DFT results

At the HSE06 hybrid DFT level, Sc3InN4 (space group I4/mmm) (-1% uniaxial strain along [001]) shows a computed minimum direct band gap of 1.791 eV.
At the HSE06+D3(BJ) level, Bi2GaInS2 (space group Cm) (strained +3.38% in shear between [001] and [010]) shows a computed minimum direct band gap of 0.738 eV, a strain energy per atom of 2.045 meV/atom and a shearing stress of 0.733 GPa.
Experimentally, unstrained InP (sphalerite, F-43m) has a band gap of 1.35 eV (at Γ). At the LDA (VWN) level, zinc-blende indium(III) phosphide (space group F-43m) (strained +2.4% in shear between [110] and [001]) shows a computed minimum direct band gap of 0.274 eV.
According to AM05, half-Heusler PbPtHf has a computed minimum direct band gap of 0.772 eV.
At the HSE03 level, B5N2As3 (space group R3m) (external pressure of 3 GPa) (remark: doubtful) shows a computed minimum direct band gap of 0.232 eV.
At the SCAN level, Sr2CdAsSb (space group Cmc21) (+0.5% biaxial strain in the (010) plane) shows a computed minimum direct band gap of 0.606 eV.
According to B3PW91, hexagonal mercury oxide (uniaxial strain ε = +2.4% along [0001]) has a computed minimum direct band gap of 3.155 eV.
According to HSE12, Rb2Sn2PSb (space group P3m1) has a computed minimum direct band gap of 0.865 eV.